First-principles data

tetragonal (P42/nmc) HfO2, clamped to the polar phase's (101) plane at +1% biaxial strain, in its own lowest orientation | r²SCAN+rVV10 (remark: not checked against measurements) | mean optical dielectric constant 4.76
P21/c HfO2 with 3.12% of the cations replaced by Be, charge-balanced by O vacancies at 1.56% site concentration, zero external stress, random alloy modelled by one Hf31BeO63 SQS | HSE06 (remark: not checked against measurements) | mean optical dielectric constant 4.20
Be-doped tetragonal (P42/nmc) Hf0.5Zr0.5O2 with Be on 9.38% of cation sites and compensating vacancies on 4.69% of O sites, zero external stress, random alloy modelled by one Zr15Hf14Be3O61 SQS | r²SCAN+rVV10 (remark: not checked against measurements; the tetragonal cell is distorted, and is tetragonal only on average) | mean optical dielectric constant 4.69
Fe-doped tetragonal (P42/nmc) ZrO2 with Fe on 6.25% of cation sites and compensating vacancies on 1.56% of O sites, zero external stress, random alloy modelled by one Zr30Fe2O63 SQS | LDA (remark: not checked against measurements; the cell is held, and may deform if free) | mean optical dielectric constant 5.74
ZrO2:La (monoclinic P21/c, 12.5 cat.% La, compensating V_O at 3.12% of O sites, dopants sequentially filling adjacent cation planes ⊥ polar-phase c axis), Zr28La4O62 supercell, zero stress | LDA (remark: not checked against measurements) | mean optical dielectric constant 5.22
polar orthorhombic (Pca21) HfO2 with Al on 6.25% of the cation sites and compensating vacancies on 1.56% of the O sites, zero external stress, random alloy modelled by one Hf30Al2O63 SQS | PBEsol (remark: not checked against measurements) | mean optical dielectric constant 5.03
Ca,Nb-codoped polar orthorhombic ZrO2 (Pca2₁) with 3.12% Ca and 6.25% Nb on the cation sites, zero external stress, random alloy modelled by one Zr29Nb2CaO64 SQS | HSE06 (remark: not checked against measurements) | mean optical dielectric constant 4.72
Lu/Ta co-doped tetragonal Hf0.5Zr0.5O2 (P42/nmc) with 3.12% Lu and 3.12% Ta on the cation sites, zero external stress, random alloy modelled by one Hf15Zr15LuTaO64 SQS | HSE06 (remark: not checked against measurements) | mean optical dielectric constant 4.59
polar orthorhombic (Pca21) HfO2 with Er on 12.5% of the cation sites and compensating vacancies on 3.12% of the O sites, zero external stress, random alloy modelled by one Hf28Er4O62 SQS | HSE06 (remark: not checked against measurements) | mean optical dielectric constant 4.30
Mg-doped tetragonal (P42/nmc) HfO2 with Mg on 3.12% of cation sites and compensating vacancies on 1.56% of O sites, film constrained in plane to the (111) net of the polar phase, biaxially strained by +1%, own lowest-energy orientation, alloy modeled by one Hf31MgO63 SQS | PBEsol (remark: not checked against measurements; the tetragonal cell is distorted, and is tetragonal only on average) | mean optical dielectric constant 5.05
polar orthorhombic (Pca21) Hf0.5Zr0.5O2 with Fe on 12.5% of the cation sites and compensating vacancies on 3.12% of the O sites, zero external stress, random alloy modelled by one Hf14Zr14Fe4O62 SQS | PBEsol (remark: not checked against measurements) | mean optical dielectric constant 5.60
Gd-doped tetragonal (P42/nmc) HfO2 with Gd on 6.25% of cation sites and compensating vacancies on 1.56% of O sites, film constrained in plane to the (001) net of the polar phase, biaxially strained by -3%, own lowest-energy orientation, alloy modeled by one Hf30Gd2O63 SQS | r²SCAN+rVV10 (remark: not checked against measurements) | mean optical dielectric constant 4.74
P42/nmc ZrO2 containing 6.25 cation% Si and non-compensating O vacancies on 3.12% of the O sublattice, zero external stress, random alloy modelled by one Zr30Si2O62 SQS | r²SCAN+rVV10 (remark: not checked against measurements) | mean optical dielectric constant 5.38
polar orthorhombic (Pca21) Hf0.5Zr0.5O2 with Co on 9.38% of the cation sites and compensating vacancies on 4.69% of the O sites, stress-free, one quasi-random Zr15Hf14Co3O61 cell | r²SCAN (remark: not checked against measurements) | mean optical dielectric constant 4.84
tetragonal (P42/nmc) HfO2 with In on 6.25% of the cation sites and compensating vacancies on 1.56% of the O sites, clamped to the polar phase's (001) plane at 0% biaxial strain, in its own lowest orientation, one quasi-random Hf30In2O63 cell | LDA (remark: not checked against measurements; the tetragonal cell is distorted, and is tetragonal only on average) | mean optical dielectric constant 5.12
polar orthorhombic (Pca21) HfO2 with Pr on 6.25% of the cation sites and compensating vacancies on 1.56% of the O sites, stress-free, one quasi-random Hf30Pr2O63 cell | LDA (remark: not checked against measurements) | mean optical dielectric constant 5.13